Computed values

Task: estimate the RPBE ΔSCF on r2SCAN+rVV10 geometries result for a surface Mo atom (bonded to O and 10 Mo, and to N of the adsorbate; 0.9 Å below the adsorbate-free surface's top heavy atom; one of 2 alike) beside reacted Hf(NMe2)4 (split into C6H18HfN3 (on Mo and O) and C2H6N (on Mo)) on (110) surface of molybdenum with a 2×1 superstructure of oxygen in threefold hollows at half-monolayer coverage (areal coverage of 0.89 per square nanometer) (remark: its lab check passed, but had no case like this; other products may be lower).
Answer: core-level Mo 3d5/2 binding energy (from the Fermi level, calibrated to one measured line) 227.98 eV and core-level Mo 3d5/2 binding-energy shift (relative to the substrate's own line) 0.08 eV

Task: estimate the RPBE ΔSCF on r2SCAN+rVV10 geometries result for a Mo atom (in MoO2; bonded to 2 O, and to N of the surface) of the adsorbed product of the step MoO2Cl* → MoO2* + Cl* (earlier: MoO2Cl2 dissociates at its bond to Cl) on clean (100) surface of TiN (areal coverage of 0.86 per square nanometer) (remark: its lab check passed, but had no case like this; its calibration, in a metal, may not carry over; the product may have lower forms; less sure for a transition metal in a compound).
Answer: core-level Mo 3d5/2 binding energy (from the Fermi level, calibrated to one measured line) 228.53 eV

Q: What does r2SCAN ΔSCF on r2SCAN+rVV10 geometries give for a Mo atom (bonded to 4 N, and to 3 Ru of the surface) of intact adsorbed Mo(NMe2)4 on clean (0001) surface of ruthenium (areal coverage of 0.99 per square nanometer) (remark: its lab check passed, but had no case like this; its calibration, in a metal, may not carry over; less sure for a transition metal in a compound)?
A: The core-level Mo 3d5/2 binding energy (from the Fermi level, calibrated to one measured line) is 228.82 eV.

Task: estimate the PBEsol ΔSCF on r2SCAN+rVV10 geometries result for a Mo atom (in a molecule with no bond to the surface; bonded to 4 N) of intact adsorbed Mo(NMe2)4 on amorphous SiO2 with a surface OH density of 4.1 nm⁻² (areal coverage of 0.69 per square nanometer) (remark: its lab check passed, but had no case like this; one small patch, and a learned potential made the glass; the surface is metastable, as it has a lower form; its calibration, in a metal, may not carry over; at best metastable, as a reacted form is lower; less sure for a transition metal in a compound).
Answer: core-level Mo 3d5/2 binding energy (from the vacuum level of the adsorbate-free surface, calibrated to one measured line) 233.91 eV

Task: estimate the RPBE ΔSCF on r2SCAN+rVV10 geometries result for a Mo atom (bonded to 2 O and 2 Cl, and to 3 Co and 2 Si of the surface) of intact adsorbed MoO2Cl2 on CoSi2(111) (bare, Si-Co-Si termination) (areal coverage of 0.91 per square nanometer) (remark: its lab check passed, but had no case like this; partly dissociated, with a bond stretched by over 18%; its calibration, in a metal, may not carry over; less sure for a transition metal in a compound).
Answer: core-level Mo 3d5/2 binding energy (from the Fermi level, calibrated to one measured line) 228.48 eV

Q: What does r2SCAN ΔSCF on r2SCAN+rVV10 geometries give for a Mo atom (in ClMoO2; bonded to 2 O and Cl, and to 2 O and N of the surface) of the adsorbed product of the step N-H* + MoO2Cl2 → N-MoO2Cl* + HCl on amine-functionalized monoclinic HfO2(001) bearing 3.8 bridging NH2 and 3.8 bridging OH groups per square nanometer (areal coverage of 0.95 per square nanometer) (remark: its lab check passed, but had no case like this; the surface is metastable, as it has a lower form; its calibration, in a metal, may not carry over; the product may have lower forms; less sure, as electrons probably drifted into a level that the hole pulls down; functionals disagree widely; less sure for a transition metal in a compound)?
A: The core-level Mo 3d5/2 binding energy (from the vacuum level of the adsorbate-free surface, calibrated to one measured line) is 236.44 eV.